{"formula": "elpasolite cesium lithium lanthanum chloride", "sg": "Fm-3m, No. 225", "case": "+2.25% shear strain between [001] and [110]", "xc": "PBEsol", "remark": "doubtful", "hole effective mass (harmonic mean over directions) [m₀]": 1.770}